First-principles data

Within r2SCAN, an O atom (bonded to 2 In, 1 Ga and 1 Zn at 1.86 to 2.30 Å) in amorphous InGaZnO4 of low density (5.53 g/cm³) (defect-free, quenched sample 2) (remark: such values missed their lab check; a learned potential made the glass) is found to have an oxygen-17 quadrupolar coupling C_Q of -0.87 MHz and an asymmetry parameter η of the electric field gradient tensor of 0.80.